| Crystal | Case | Method | Remark | Bader charge of the reacting F atom in the activated complex [e] | Bader charge of the reacting Ti atom in the activated complex [e] | Bader charge of the reacting Cl atom in the activated complex [e] |
|---|---|---|---|---|---|---|
| (100) ScF3 at the fivefold site | ligand transfer F* + TiCl4 → Cl* + TiFCl3, which hands Cl to a top Sc atom (originally bonded to 5 F; already with 1 Cl in place of as many F), 1.62 nm² cell | r2SCAN+rVV10 | other bonds change too; the saddle covers only part of the step | -0.75 | 2.12 | -0.56 |